Calculated properties

We ran DFT (r2SCAN) on Li2C12ICl (P3) and found that its formation energy is -0.41 eV/atom. We ran r²SCAN+U on 4H-MnBaO3 and found that its spin polarisation of the current along its most favourable direction is 0.0 %, its largest altermagnetic splitting between spin-up and spin-down bands is 0.00 eV, its average AM spin splitting is 0.000 eV and its stabilization energy of the best altermagnetic state over the best non-altermagnetic state is -48.5 meV per magnetic atom.